First-principles data

Q: What does revTPSS give for NaHg₂GaS₄ in I4̄2m, No. 121?
A: The mean electron effective mass is 0.13 electron masses.

Task: estimate the DFT-PBEsol result for TlMnBr3 in Pm-3m (on the lattice of TlMnCl3) (remark: doubtful).
Answer: mean electron effective mass 0.68 electron masses

Q: What does DFT-r2SCAN give for CdMnTe₂ in Cm, No. 8 (biaxially strained by +1% in the (001) plane)?
A: The mean electron effective mass is 0.17 electron masses.

Q: What does HLE17 give for Ca₄PbBi₂O₂ in Pmm2, No. 25?
A: The mean electron effective mass is 0.29 electron masses.

Q: What does SCAN give for YVO4 in I41/amd?
A: The mean electron effective mass is 1.15 electron masses.

Q: What does N12 give for LiCa2AgCl6 in R3 (at 1 GPa)?
A: The mean electron effective mass is 0.57 electron masses.

Task: estimate the DFT-r2SCAN result for Ga₃Al₂P₄Sb in Cm, No. 8.
Answer: mean electron effective mass 0.37 electron masses

Q: What does DFT-HSE06 give for Al₄CO₄ in Cmc2₁, No. 36 (biaxially strained by -1% in the (001) plane)?
A: The mean electron effective mass is 0.40 electron masses.

Q: What does HSE06+D3 give for C₆H₄F₄Cl₂N₂ in P1̄, No. 2?
A: The mean electron effective mass is 4.47 electron masses.

Task: estimate the rVV10 result for C₂HgN₂ in I4̄2d, No. 122.
Answer: mean electron effective mass 1.23 electron masses

Task: estimate the DFT-r2SCAN result for SnSiO₄ in P312, No. 149 (biaxially strained by -1.5% in the (0001) plane).
Answer: mean electron effective mass 0.61 electron masses

Q: What does TASK give for dolomite (CaMgC₂O₆)?
A: The mean electron effective mass is 3.04 electron masses.

Task: estimate the DFT-r2SCAN result for LiCdInSe₃ in Cm, No. 8 (biaxially strained by +1% in the (010) plane).
Answer: mean electron effective mass 0.18 electron masses

Task: estimate the DFT (LDA) result for C8H8OSe2 in P-1 (at 0.5 GPa) (remark: doubtful).
Answer: mean electron effective mass 4.27 electron masses

Q: What does GLLB-SC give for Ba₃SSe₂ in Immm, No. 71 (sheared by +3% between the [001] and [100] axes) (remark: doubtful)?
A: The mean electron effective mass is 0.45 electron masses.

Task: estimate the r2SCAN+D3(BJ) result for C₆H₄ClNO in P2₁, No. 4 (pressure: 0.5 GPa) (remark: doubtful).
Answer: mean electron effective mass 5.39 electron masses